DFT results

With r2SCAN meta-GGA, we obtain for TiO2 (P3221) (-1.6% uniaxial strain along [1-100]) a calculated smallest direct gap of 3.967 eV. Measurements on unstrained TiO2 (anatase, I41/amd) find a smallest direct gap of 3.5 eV.
With DFT-LDA, we obtain for N1 Nb1 (I4_1md, no. 109) a calculated smallest direct gap of 0.629 eV.